Computed values

* gaseous Zn(OH)(acac), name: (acetylacetonato)(hydroxo)zinc: G0W0@ωB97X-D3(BJ)//ωB97X-D3(BJ) (remark: not checked against measurements) binding energy of occupied level 20, counted from the highest, with levels of like energy grouped 18.6 eV, binding energy of occupied level 21, counted from the highest, with levels of like energy grouped 19.8 eV, binding energy of occupied level 22, counted from the highest, with levels of like energy grouped 23.0 eV, binding energy of occupied level 23, counted from the highest, with levels of like energy grouped 24.3 eV, binding energy of occupied level 24, counted from the highest, with levels of like energy grouped 25.1 eV, binding energy of occupied level 25, counted from the highest, with levels of like energy grouped 29.0 eV